Computed values

orthorhombic LaCrO3, point defect V(La)^{0} by DFT-r2SCAN => change in total supercell magnetisation on introducing a vacancy 0.21 Bohr magnetons
BiScTe3 in R3m, start: r²SCAN by GW (G₀W₀@r2SCAN) => calculated band gap 1.45 eV
RbNaPdSb2 in Cmcm by r2SCAN+rVV10 => magnetization M 0.00 μB/atom
Hf3 Zn5(111) slab in No. 63 by RPBE => energy of hydrogen adsorption with the revised Perdew–Burke–Ernzerhof (RPBE) functional -0.69 eV